First-principles data

Task: estimate the r²SCAN+rVV10 result for an adatom of Pt on free-standing monolayer PdSe2 (pentagonal).
Answer: q at EF = E_VBM + Eg/2 0.00 e